According to DFT (PBEsol), a neutral B interstitial defect (Bᵢ) in monoclinic Ba₂Hg₃O₁₄Pd₇ in C2/m (26-atom simulation cell, with respect to the elemental phases) (remark: doubtful: it includes the strain energy of another functional's geometry) has an energy of formation of -1.59 eV.

According to DFT (PBEsol), a neutral In-on-Ge antisite in a sheet of GeIn2Te4 (28-atom cell, from the pure elements) (remark: doubtful: the cell's symmetry or starting geometry may have kept it from a lower structure) has an energy of formation of -0.50 eV.

At the MACE-MPA-0 (machine-learned potential) level, the neutral B vacancy (Vac_{B}) in hexagonal B₂Be₂TaV in P6̄m2 (24-atom simulation cell, with respect to the elemental phases) shows an energy of formation of 2.72 eV.

At the PBE+D4 level, a neutral Sb antisite on the Al site (Sb_{Al}) (next to 1 As and 3 Sb) in trigonal Al₂AsSb in P3m1 (36-atom simulation cell, with respect to the elemental phases) (remark: doubtful: it includes the strain energy of another functional's geometry) shows an energy of formation of 1.91 eV.

At the SevenNet-l3i5 (machine-learned potential) level, a neutral O interstitial defect (Oᵢ) in monoclinic C₃NbTaTi in Pm (24-atom simulation cell, with respect to the elemental phases) shows an energy of formation of 2.34 eV.

At the DFT-LDA level, the neutral O vacancy (V_{O}) (site 4 of 6) in trigonal MgO₃Zn₂ in P3m1 (36-atom simulation cell, with respect to the elemental phases) (remark: doubtful: it includes the strain energy of another functional's geometry) shows an energy of formation of 4.35 eV.

At the RPBE level, the neutral O vacancy (V_{O}) (site 1 of 2) in monoclinic LiN₃Na₂O₆ in Cm (24-atom simulation cell, with respect to the elemental phases) (remark: doubtful: it includes the strain energy of another functional's geometry) shows an energy of formation of 2.51 eV.

At the PET-MAD-S 1.6 (machine-learned potential) level, a neutral P antisite on the Y site (P_{Y}) (site 3 of 3) in trigonal InP₆Sc₂Y₃ in P3m1 (48-atom simulation cell, with respect to the elemental phases) shows an energy of formation of 4.64 eV.